DFT results

transition-state theory on RPBE//r²SCAN+rVV10 run on bare GaSb(110) surface, reaction As (adatom) + Sb (top layer) → As (top layer) + Sb (adatom) (an adatom's exchange into the top layer), 1.58 nm² surface cell (remark: not checked against measurements; a lower path may exist) finished: log10 of the rate constant of crossing the barrier in s⁻¹ (400 °C) = 7.6, log10 of the rate constant of crossing the barrier in s⁻¹ (550 °C) = 8.4, log10 of the rate constant of crossing the barrier in s⁻¹ (700 °C) = 9.0
transition-state theory on ωB97M-V//r²SCAN+rVV10 run on H-covered Si0.5Ge0.5(001)-2×1, reaction H* + H* → H2(g) (recombinative desorption) at the two atoms of one dimer (Si-H and Si-H), 2.46 nm² surface cell (remark: r2SCAN+rVV10 missed its lab check on barriers; one random arrangement of the alloy) finished: log10 of the rate constant of crossing the barrier in s⁻¹ (400 °C) = -7.9, log10 of the rate constant of crossing the barrier in s⁻¹ (600 °C) = -3.0, log10 of the rate constant of crossing the barrier in s⁻¹ (800 °C) = 0.1, log10 of the rate constant of crossing the barrier in s⁻¹ (1000 °C) = 2.2
transition-state theory on r²SCAN+rVV10 run on clean Si(001)-(2×1) with a single subsurface C dopant atom just under the site, reaction BH3(g) → BH2* + H* (dissociative adsorption) at the two atoms of one dimer (bare Si and bare Si), 2.36 nm² surface cell (remark: this method missed its lab check on barriers) finished: log10 of the rate constant of crossing the barrier in s⁻¹ (from the adsorbed state, 400 °C) = 11.9, log10 of the rate constant of crossing the barrier in s⁻¹ (from the adsorbed state, 600 °C) = 12.1, log10 of the rate constant of crossing the barrier in s⁻¹ (from the adsorbed state, 800 °C) = 12.2, log10 of the rate constant of crossing the barrier in s⁻¹ (from the adsorbed state, 1000 °C) = 12.3
transition-state theory on rev-vdW-DF2//r²SCAN+rVV10 run on W(110) with 0.9 F/nm² on the terrace, etch step *WF2 + *F → WF3(g) (the W is an adatom, and takes F from the terrace), 1.13 nm² surface cell (remark: not checked against measurements; a higher saddle may lie on the way; the products lie above the transition state) finished: log10 of the rate constant of crossing the barrier in s⁻¹ (25 °C) = 0.8, log10 of the rate constant of crossing the barrier in s⁻¹ (250 °C) = 6.1, log10 of the rate constant of crossing the barrier in s⁻¹ (600 °C) = 8.9
transition-state theory on ωB97M-V//r²SCAN+rVV10 run on β-phase Si3N4(0001) with surface group densities of 6.0 nm⁻² (NH2) and 6.0 nm⁻² (NH), reaction N-Hf(C5H5)(NMe2)2* + NH3 + NH3 → N-Hf(C5H5)(NH2)(NMe2)* + HNMe2 + NH3 (co-reactant's ligand exchange; following N-H* + HfCp(NMe2)3 → N-Hf(C5H5)(NMe2)2* + HNMe2; the grafted Hf is bonded to one NH of the surface), 1.50 nm² surface cell (remark: r2SCAN+rVV10 missed its lab check on barriers) finished: log10 of the rate constant of crossing the barrier in s⁻¹ (from the adsorbed state, 100 °C) = -1.8, log10 of the rate constant of crossing the barrier in s⁻¹ (from the adsorbed state, 200 °C) = 0.8, log10 of the rate constant of crossing the barrier in s⁻¹ (from the adsorbed state, 300 °C) = 2.5, log10 of the rate constant of crossing the barrier in s⁻¹ (from the adsorbed state, 400 °C) = 3.6
transition-state theory on HSE06-D3(BJ)//r²SCAN+rVV10 with a ωB97M-V cluster correction run on diamond(111), with one H on each top C atom, reaction C-H* + HfCl4 → C-HfCl3* + HCl (ligand exchange on a hydrogen-ended surface), 0.88 nm² cell (remark: not checked against measurements) finished: log10 of the rate constant of crossing the barrier in s⁻¹ (from the adsorbed state, 300 °C) = -18.4, log10 of the rate constant of crossing the barrier in s⁻¹ (from the adsorbed state, 400 °C) = -13.8
transition-state theory on HSE06-D3(BJ)//r²SCAN+rVV10 run on otherwise H-terminated Si(111), reaction SiH3Cl(g) → SiH2Cl* + H* (dissociative adsorption) at two neighbouring top atoms (bare Si and bare Si), 1.15 nm² surface cell (remark: r2SCAN+rVV10 missed its lab check on barriers) finished: log10 of the rate constant of crossing the barrier in s⁻¹ (from the adsorbed state, 800 °C) = 11.6, log10 of the rate constant of crossing the barrier in s⁻¹ (from the adsorbed state, 1000 °C) = 11.6
transition-state theory on r²SCAN+rVV10 run on bare AlN(10-10) surface, reaction Sc (adatom) + Al (top layer) → Sc (top layer) + Al (adatom) (an adatom's exchange into the top layer), 1.23 nm² surface cell (remark: not checked against measurements) finished: log10 of the rate constant of crossing the barrier in s⁻¹ (1100 °C) = 7.0, log10 of the rate constant of crossing the barrier in s⁻¹ (1350 °C) = 8.0, log10 of the rate constant of crossing the barrier in s⁻¹ (1600 °C) = 8.7
transition-state theory on rev-vdW-DF2//r²SCAN+rVV10 run on unpassivated, adsorbate-free Si(001) surface, 2×1, reaction SiH4(g) → SiH3* + H* (dissociative adsorption; SiH3 goes to the Si atom and H to the Ga atom) at the two atoms of one dimer (bare Si and bare Ga), 2.36 nm² surface cell (remark: r2SCAN+rVV10 missed its lab check on barriers; a lower path may exist) finished: log10 of the rate constant of crossing the barrier in s⁻¹ (from the adsorbed state, 800 °C) = 9.2, log10 of the rate constant of crossing the barrier in s⁻¹ (from the adsorbed state, 1000 °C) = 9.7
transition-state theory on RPBE//r²SCAN+rVV10 run on monoclinic ZrO2(001) ALD starting surface with 7.5 bridging hydroxyls (OH) per nm², reaction O-H* + O-Hf(C5H5)(NMe2)2* → (O)2Hf(C5H5)(NMe2)* + HNMe2 (later ligand exchange; following O-H* + HfCp(NMe2)3 → O-Hf(C5H5)(NMe2)2* + HNMe2; the grafted Hf is bonded to two O and one OH of the surface), 1.07 nm² surface cell (remark: r2SCAN+rVV10 missed its lab check on barriers; the products lie above the transition state) finished: log10 of the rate constant of crossing the barrier in s⁻¹ (100 °C) = 8.0, log10 of the rate constant of crossing the barrier in s⁻¹ (200 °C) = 9.0, log10 of the rate constant of crossing the barrier in s⁻¹ (300 °C) = 9.7, log10 of the rate constant of crossing the barrier in s⁻¹ (400 °C) = 10.1
transition-state theory on ωB97M-V//r²SCAN+rVV10 run on α-cristobalite SiO2(101) surface with a single-silanol density of 4.9 nm⁻², reaction O-H* + B2H6 → O-B2H5* + H2 (first ligand exchange), 1.63 nm² surface cell (remark: r2SCAN+rVV10 missed its lab check on barriers; a lower path may exist; other bonds change too) finished: log10 of the rate constant of crossing the barrier in s⁻¹ (from the adsorbed state, 300 °C) = 3.1, log10 of the rate constant of crossing the barrier in s⁻¹ (from the adsorbed state, 400 °C) = 4.3
transition-state theory on rev-vdW-DF2//r²SCAN+rVV10 run on Ge(100)-(2×1) with OH-Ge-Ge-H dimers, all oriented the same way along the row, reaction O-H* + GaMe3 → O-GaMe2* + CH4 (first ligand exchange), 1.28 nm² surface cell (remark: r2SCAN+rVV10 missed its lab check on barriers) finished: log10 of the rate constant of crossing the barrier in s⁻¹ (from the adsorbed state, 300 °C) = 5.7, log10 of the rate constant of crossing the barrier in s⁻¹ (from the adsorbed state, 400 °C) = 6.7